Simulation summary

According to WC, a (11-20) slab of hexagonal Zr4InC2S [P-6m2, hexagonal] (6.7 Å thick film) has an electronic density of states near the Fermi level (within about 0.2 eV) of 0.588 states/eV per atom. According to PBEsol, tetragonal W5Mo4 [I4/mmm, tetragonal] has an electronic density of states near the Fermi level (within about 0.2 eV) of 0.530 states/eV per atom. According to HSE06, the (110) surface of MgPd5Ag4 [P4/mmm] (6.7 Å film) (remark: doubtful: the cells may differ in a second way, such as a distortion that only some of them made, so their differences needn't come from the stated change) has an electronic density of states near the Fermi level (within about 0.2 eV) of 0.174 states/eV per atom. At the PBEsol level, a (110) slab of tetragonal Hf2CN [P4/nmm, tetragonal] (4.6 Å thick film) (remark: doubtful) shows an electronic density of states near the Fermi level (within about 0.2 eV) of 0.322 states/eV per atom.